DFT results

G0W0+BSE run on ScSeF [C2/m, monoclinic], (001) biaxial strain, ε = +0.75% finished: exciton binding energy (lowest direct state) = 0.347 eV, refractive index at 589 nm including excitonic effects = 2.541
HSE06+BSE run on AgLa2C3O9F [P-6m2] (remark: doubtful) finished: exciton binding energy (lowest direct state) = 0.731 eV, refractive index at 589 nm including excitonic effects = 1.840
HSE06+BSE run on CsZnCdBO3Cl2 [R3, rhombohedral] finished: exciton binding energy (lowest direct state) = 1.137 eV, energy of the first bright exciton = 4.239 eV, refractive index at 589 nm including excitonic effects = 1.698
HSE06+BSE run on karrooite (MgTi2O5) finished: exciton binding energy (lowest direct state) = 0.602 eV, refractive index at 589 nm including excitonic effects = 2.314; vs measured: refractive index = 2.11 (at 589 nm, least principal value)
HSE06+BSE run on BN [P-6m2, hexagonal] finished: exciton binding energy (lowest direct state) = 0.683 eV, energy of the first bright exciton = 5.123 eV, refractive index at 589 nm including excitonic effects = 2.179; vs measured: BN (cubic (zincblende), F-43m): refractive index = 2.117 (at 589 nm, 300 K); BN (hBN, P63/mmc): exciton binding energy = 149 meV (single crystal, optical absorption and cathodoluminescence)
HSE06+BSE run on BSF [R3m, rhombohedral] finished: exciton binding energy (lowest direct state) = 0.663 eV, refractive index at 589 nm including excitonic effects = 2.200
G0W0+BSE run on scandium calcium bismuth oxide ScCa2BiO6 [R3, rhombohedral] finished: exciton binding energy (lowest direct state) = 0.918 eV, energy of the first bright exciton = 3.875 eV, refractive index at 589 nm including excitonic effects = 2.089
HSE06+BSE run on ScAlCO [P63mc], -1.6% uniaxial strain along [1-100] finished: exciton binding energy (lowest direct state) = 0.342 eV, refractive index at 589 nm including excitonic effects = 3.031
HSE06+BSE run on α-BeO, applied [11-20]–[0001] shear of +5.4% finished: exciton binding energy (lowest direct state) = 0.647 eV, energy of the first bright exciton = 8.726 eV, refractive index at 589 nm including excitonic effects = 1.793; vs measured: unstrained BeO (hexagonal, P63mc): refractive index = 1.719 (293 K); unstrained BeO (wurtzite, P63mc): exciton binding energy = 175 meV
HSE06+BSE run on potassium lutetium bromide K3LuBr6 [R3, rhombohedral] (remark: doubtful) finished: exciton binding energy (lowest direct state) = 1.810 eV, energy of the first bright exciton = 4.180 eV, refractive index at 589 nm including excitonic effects = 1.826
HSE06+BSE run on CNH6F [R3m], +1% biaxial strain in the (0001) plane finished: exciton binding energy (lowest direct state) = 2.018 eV, energy of the first bright exciton = 6.444 eV, refractive index at 589 nm including excitonic effects = 1.498
HSE06+BSE run on orthorhombic tridymite (SiO2) [C2221], +2% biaxial strain in the (100) plane finished: exciton binding energy (lowest direct state) = 1.396 eV, refractive index at 589 nm including excitonic effects = 1.523; vs measured: unstrained SiO2 (quartz, P3121): refractive index = 1.5418 (at 656.3 nm, 293 K); unstrained SiO2 (α-quartz, P3121): exciton binding energy = 0.6 eV (single crystal, approximate, absorption edge minus first exciton peak)
HSE06+BSE run on SrGeF6 [Fm-3m, cubic] finished: exciton binding energy (lowest direct state) = 3.216 eV, energy of the first bright exciton = 6.417 eV, refractive index at 589 nm including excitonic effects = 1.418
HSE06+BSE run on Cs2Se2O5 [P1, triclinic] finished: exciton binding energy (lowest direct state) = 2.457 eV, energy of the first bright exciton = 2.751 eV, refractive index at 589 nm including excitonic effects = 1.764
HSE06+BSE run on Sr2ScSbO6 [I4/m] finished: exciton binding energy (lowest direct state) = 0.604 eV, refractive index at 589 nm including excitonic effects = 1.976
HSE06+BSE run on CdB2GeO6 [R-3] finished: exciton binding energy (lowest direct state) = 0.448 eV, energy of the first bright exciton = 5.357 eV, refractive index at 589 nm including excitonic effects = 1.889